Computed values

| Compound | Space group | Case | Theory | Remark | Result |
|---|---|---|---|---|---|
| calcium lanthanum niobium oxide CaLa2NbO6 | P21/c | constrained to the CaLa2TiO6 lattice | DFT (PBE) | doubtful | DOS within ~0.4 eV of EF 0.416 states/eV per atom |
| barium ruthenium oxide Ba3Ru2O7 | I4/mmm | - | DFT (PBEsol) | - | DOS within ~0.4 eV of EF 0.490 states/eV per atom; spin polarization P close to the Fermi level -15.85 % |
| Pt10Zn3Sn3 intermetallic | Amm2 | under biaxial strain of +1.2% in the (100) plane | rev-vdW-DF2 | - | DOS within ~0.4 eV of EF 0.312 states/eV per atom |
| hafnium niobium chromium carbide Hf2NbCr2C5 | R3m | spin-restricted | AM05 | - | DOS within ~0.4 eV of EF 0.537 states/eV per atom |